First-principles data

r2SCAN+rVV10 run on Si(111) with a monolayer of H (one on each outermost Si atom), etch step (*Si)SiH2(OH) + HCl(g) → *SiH + SiH2Cl(OH)(g) (HCl breaking the last Si-Si back bond), in-plane cell area of 1.15 nm² finished: length of the new Si-H bond in the product = 1.49 Å